Computed values

* rhombohedral CaCdBr2 (R-3m): r2SCAN meta-GGA mean clamped-ion dielectric constant 3.816, long-wavelength refractive index n∞ averaged over polarisation directions 1.953, optical anisotropy Δn (ne − no) -0.355
* Mg3V2O8 (Cmce), +3.6% uniaxial strain along [001]: r2SCAN+D3(BJ) mean clamped-ion dielectric constant 3.548, long-wavelength refractive index n∞ averaged over polarisation directions 1.884
* tetragonal SrGa2S4 (I422): DFT (PBEsol) mean clamped-ion dielectric constant 5.553, long-wavelength refractive index n∞ averaged over polarisation directions 2.357, optical anisotropy Δn (ne − no) 0.276
* orthorhombic NaLiTe (Pnma): EV93 mean clamped-ion dielectric constant 5.097, long-wavelength refractive index n∞ averaged over polarisation directions 2.258